First-principles data

According to GGA-PBE, a sheet of Re2VS4Se2 (+4% biaxial strain in its plane) (remark: doubtful) has a WF of 4.32 eV.
At the GGA-PBEsol level, a sheet of VCrF6 shows a WF of 6.02 eV.